{"compound": "thallium selenate", "space_group": "P212121", "method": "r2SCAN meta-GGA", "B_0 [GPa]": 25}
{"compound": "LaZnSbO", "space_group": "P4/nmm", "method": "r2SCAN meta-GGA", "B_0 [GPa]": 66}